{"formula": "CaCuO₂", "sg": "P4/mmm", "xc": "r²SCAN", "remark": "may be too low, without LO-TO splitting", "highest phonon frequency [cm-1]": 631}
{"formula": "CaMoF6", "sg": "R-3", "xc": "r2SCAN+U", "highest phonon frequency [cm-1]": 667, "highest longitudinal phonon frequency at gamma [cm-1]": 667, "mean phonon frequency [cm-1]": 253, "Debye temperature of the mean phonon frequency [K]": 486, "widest phonon gap [cm-1]": 39, "zero point energy [meV/atom]": 47.1}